Computed values

HSE06 + one-dimensional multiphonon theory gives a Pd$_{C}$ center in C (carbon) (Fd-3m) (μ$_{tot}$(q = +2) = 0 μB, μ$_{tot}$(q = +1) = 1 μB) (remark: other routes probably dominate; such values missed their lab check badly, and real capture can be far faster) a direct MPE hole capture cross section at 300 K (initial charge +1) of 9.9e-24 cm², a direct MPE hole capture cross section at 450 K (initial charge +1) of 2.4e-22 cm², a C$_{p}$ (300 K, direct multiphonon capture, defect charge q = +1 before capture) of 1.5e-16 cm³/s and an E$_{a}$ of the hole-capture cross-section σ$_{p}$(T) around 300 K (initial charge state q = +1) of 0.20 eV. r2SCAN + one-dimensional multiphonon theory with HSE06 coupling predicts that a vacancy of O in rutile GeO2 (P42/mnm) (net spin 0 μB at charge +2 and 1 μB at charge +1) (remark: one charge is never the lowest (negative U); from an extrapolated curve; near or past the s-wave limit, so it only shows fast capture; such values missed their lab check badly, and real capture can be far faster) has a direct nonradiative multiphonon electron capture cross section at T = 300 K, initial charge state +2 of 2.8e-12 cm². HSE06 + one-dimensional multiphonon theory predicts that Ni on Ga's site in zinc-blende GaP (F-43m) (net spin 2 μB at charge -1 and 1 μB at charge -2) (remark: other routes probably dominate; such values missed their lab check badly, and real capture can be far faster) has a direct nonradiative multiphonon electron capture cross section at T = 300 K, initial charge state -1 of 1.4e-21 cm², a direct nonradiative multiphonon electron capture cross section at T = 150 K, initial charge state -1 of 2.3e-23 cm², a direct nonradiative multiphonon electron capture cross section at T = 450 K, initial charge state -1 of 2.1e-20 cm², a C$_{n}$ (300 K, direct multiphonon capture, defect charge q = -1 before capture) of 2.7e-14 cm³/s and an apparent activation energy for thermally activated electron capture, from σ$_{n}$(T) near 300 K, capture at charge -1 of 0.17 eV. r2SCAN + one-dimensional multiphonon theory with HSE06 coupling gives the (H$_{i}$ + As$_{Ga}$) complex in cubic gallium(III) arsenide (μ$_{tot}$(q = 0) = 1 μB, μ$_{tot}$(q = -1) = 0 μB) (remark: one charge is never the lowest (negative U); such values missed their lab check badly, and real capture can be far faster) a direct nonradiative multiphonon electron capture cross section at T = 300 K, initial charge state 0 of 1e-14 cm². r2SCAN + one-dimensional multiphonon theory with HSE06 coupling predicts that the (V$_{N}$ + S$_{N}$) complex in wurtzite gallium(III) nitride (μ$_{tot}$(q = +2) = 0 μB, μ$_{tot}$(q = +1) = 1 μB) (remark: the pair isn't bound at some charges; such values missed their lab check badly, and real capture can be far faster) has a direct nonradiative multiphonon electron capture cross section at T = 300 K, initial charge state +2 of 7.5e-14 cm². HSE06 + one-dimensional multiphonon theory gives a V$_{O}$ center in MgO (magnesia) (Fm-3m) (μ$_{tot}$(q = +2) = 0 μB, μ$_{tot}$(q = +1) = 1 μB) (remark: other routes probably dominate; such values missed their lab check badly, and real capture can be far faster) a direct nonradiative multiphonon electron capture cross section at T = 300 K, initial charge state +2 of 3.1e-23 cm², a direct nonradiative multiphonon electron capture cross section at T = 150 K, initial charge state +2 of 1.1e-23 cm², a direct nonradiative multiphonon electron capture cross section at T = 450 K, initial charge state +2 of 2.9e-22 cm², a C$_{n}$ (300 K, direct multiphonon capture, defect charge q = +2 before capture) of 6.1e-16 cm³/s, an apparent activation energy for thermally activated electron capture, from σ$_{n}$(T) near 300 K, capture at charge +2 of 0.10 eV and a direct MPE hole capture cross section at 300 K (initial charge +1) of 1.8e-24 cm². HSE06 + one-dimensional multiphonon theory predicts that an Y$_{In}$ center in bixbyite indium(III) oxide (Ia-3) (In site surrounded by 6 O atoms averaging 2.19 Å away, m$_{tot}$(q = +1) = 1 μB, m$_{tot}$(q = 0) = 0 μB) (remark: other routes probably dominate; such values missed their lab check badly, and real capture can be far faster) has a direct nonradiative multiphonon electron capture cross section at T = 300 K, initial charge state +1 of 7.7e-21 cm², a direct nonradiative multiphonon electron capture cross section at T = 150 K, initial charge state +1 of 2e-21 cm², a direct nonradiative multiphonon electron capture cross section at T = 450 K, initial charge state +1 of 1.6e-20 cm², a C$_{n}$ (300 K, direct multiphonon capture, defect charge q = +1 before capture) of 1.9e-13 cm³/s and an apparent activation energy for thermally activated electron capture, from σ$_{n}$(T) near 300 K, capture at charge +1 of 0.05 eV. r2SCAN + one-dimensional multiphonon theory with HSE06 coupling gives a Cu$_{Y}$ center in cubic yttria (yttrium site having 6 oxygen neighbours, mean distance 2.28 Å, excess of spin-up over spin-down worth 1 μB at charge +1 and 2 μB at charge 0, charge +1 relaxed to a metastable form) (remark: may be a broken-symmetry spin state; the host also self-traps holes; from an extrapolated curve; such values missed their lab check badly, and real capture can be far faster) a direct MPE hole capture cross section at 300 K (initial charge 0) of 6.1e-17 cm². HSE06 + one-dimensional multiphonon theory gives a Zn$_{Ga}$ center in beta-gallium(III) oxide (gallium site having 4 oxygen neighbours, mean distance 1.84 Å, excess of spin-up over spin-down worth 1 μB at charge 0 and 0 μB at charge -1, charge -1 relaxed to a metastable form) (remark: the carrier changes its orbital on the way; the host also self-traps holes; from an extrapolated curve; near or past the s-wave limit, so it only shows fast capture; such values missed their lab check badly, and real capture can be far faster) a direct MPE hole capture cross section at 300 K (initial charge -1) of 1.5e-13 cm², a direct MPE hole capture cross section at 150 K (initial charge -1) of 3.3e-13 cm², a direct MPE hole capture cross section at 450 K (initial charge -1) of 8.8e-14 cm², a C$_{p}$ (300 K, direct multiphonon capture, defect charge q = -1 before capture) of 8.9e-07 cm³/s and an E$_{a}$ of the hole-capture cross-section σ$_{p}$(T) around 300 K (initial charge state q = -1) of -0.03 eV. HISS + one-dimensional multiphonon theory with HSE06 coupling gives the (V$_{N}$ + C$_{Si}$) complex in β-silicon nitride (nitrogen site having 3 silicon neighbours, mean distance 1.74 Å, excess of spin-up over spin-down worth 1 μB at charge -2 and 0 μB at charge -3, charge -2 relaxed to a metastable form) (remark: it has rearranged away from the named sites; the same atoms are lower as another defect; from an extrapolated curve; other routes probably dominate; such values missed their lab check badly, and real capture can be far faster) a direct MPE hole capture cross section at 300 K (initial charge -3) of 8.5e-23 cm². HSE06 + one-dimensional multiphonon theory predicts that the (V$_{Si}$ + As$_{Si}$) complex in 4H-silicon carbide (hk configuration on the Si sublattice, M = 3 μB (q = 0) and 2 μB (q = -1), metastable geometry in the -1 charge state) (remark: the same atoms are lower as another defect; the spin is unsure; other routes probably dominate; such values missed their lab check badly, and real capture can be far faster) has a direct nonradiative multiphonon electron capture cross section at T = 300 K, initial charge state 0 of 1.5e-21 cm², a direct nonradiative multiphonon electron capture cross section at T = 150 K, initial charge state 0 of 1.5e-21 cm², a direct nonradiative multiphonon electron capture cross section at T = 450 K, initial charge state 0 of 2.3e-21 cm², a C$_{n}$ (300 K, direct multiphonon capture, defect charge q = 0 before capture) of 3e-14 cm³/s, an apparent activation energy for thermally activated electron capture, from σ$_{n}$(T) near 300 K, capture at charge 0 of 0.01 eV and a direct MPE hole capture cross section at 300 K (initial charge -1) of 4.7e-23 cm². r2SCAN + one-dimensional multiphonon theory with HSE06 coupling predicts that a Mo$_{Ti}$ center in tetragonal STO (I4/mcm) (μ$_{tot}$(q = 0) = 2 μB, μ$_{tot}$(q = -1) = 3 μB) (remark: the carrier changes its orbital on the way; depends on the cell's size; may include a distortion of the host itself; from an extrapolated curve; other routes probably dominate; such values missed their lab check badly, and real capture can be far faster) has a direct MPE hole capture cross section at 300 K (initial charge -1) of 2.1e-22 cm².